Computed values

## rhodium fluoride (RhF$_3$) (space group Fd-3m)
HSE06 results
calculated maximum bandgap in the neighbourhood of the Fermi energy: 3.180 eV
calculated ε(lowest unoccupied) − ε(highest occupied): 3.180 eV